Calculated properties

Q: What does HSE06-D3(BJ) give for the band of the O-H stretch of weakly hydrogen-bonded OH bonded to Hf and Si (one mode per cell) at the reacting site before the step (O)2HfCl2* + H2O → (O)2HfCl(OH)* + HCl (earlier: HfCl4 binds at O-H and loses Cl as HCl, then the grafted group loses Cl as HCl to another O-H) on amorphous SiO$_2$ surface model (OH coverage = 4.1 nm⁻²) (1.5 nm² surface cell) (remark: such values missed their lab check in r2SCAN+rVV10; one small patch, and a learned potential made the glass)?
A: The wave number (harmonic) is 3718 cm⁻¹.

Q: What does r²SCAN+rVV10 give for the band of the rock of NH2 bonded to Si (mixed with the Si-N stretch of NH2 bonded to Si; the higher in wavenumber of 2 such; 4 modes per cell) at the reacting site after the step N-H* + MoF6 → N-MoF5* + HF on β-Si$_3$N$_4$(0001) (NH$_2$: 6.0 nm⁻², NH: 6.0 nm⁻²) (1.5 nm² surface cell) (remark: such values missed their lab check in r2SCAN+rVV10; other bonds also changed, which the equation doesn't show; the product may have lower forms)?
A: The intensity-weighted ⟨ν̃_harm⟩ is 897 cm⁻¹.

Task: estimate the HSE06 at r²SCAN's lattice result for a defect pair of B incorporated on the Si sublattice and B incorporated on the Si sublattice in β-carborundum (3C polytype, charge 0, Cs symmetry, local vibrational mode: the highest of 4, mainly a stretch of C-B) (remark: may lie within the host's longitudinal optical band).
Answer: wave number within the harmonic approximation 1021 cm⁻¹

Q: What does rev-vdW-DF2 give for the band of the Si-Si stretch of SiH2 bonded to two Si (mixed with the Si-Si stretch of SiH3 bonded to Si; one mode per cell) at the reacting site after the step Si2H6(g) → Si2H5* + H* (at two neighbouring top atoms (bare Si and bare Si)) on otherwise H-terminated Si(111) (1.2 nm² surface cell) (remark: the product may have lower forms)?
A: The wave number (harmonic) is 459 cm⁻¹.

Task: estimate the RPBE at r²SCAN's lattice result for a defect pair of Ta incorporated on the Hf sublattice and an interstitial H atom in ferroelectric orthorhombic hafnium(IV) oxide (charge -3, C1 symmetry, local vibrational mode: the 2nd highest of 3).
Answer: wave number within the harmonic approximation 1287 cm⁻¹